First-principles data

| compound | case | functional | remark | S 2p3/2 core-level binding energy (CLBE, from the surface's pre-adsorption vacuum level, aligned to one measured peak) [eV] |
|---|---|---|---|---|
| Ge(100)-(2×1) slab with one SH at the same end of every dimer in a row and one H at the opposite end | surface S atom (bonded to Ge, and to Si of the adsorbate; 0.1 Å above the adsorbate-free surface's top heavy atom) beside the adsorbed product of the step S-H* + SiH3(NiPr2) → S-SiH3* + HNiPr2, adsorption density 0.78 nm⁻² | HSE06 ΔSCF on r2SCAN+rVV10 geometries | its lab check passed, but had no case like this; the product may have lower forms | 166.88 |